Simulation summary

| crystal | symmetry | case | method | result |
|---|---|---|---|---|
| Eu<sub>2</sub>MgO<sub>3</sub> | Immm | - | DFT-PBEsol | E<sub>form</sub> -2.74 eV atom⁻¹ |
| Ga<sub>2</sub>S<sub>2</sub>Se | Imm2 | +2.4% equibiaxial strain in (100) | PET-MAD-S 1.6 (machine-learned potential) | lowest Γ-point phonon frequency excluding acoustic modes (imaginary reported as negative) 53.28 cm⁻¹ |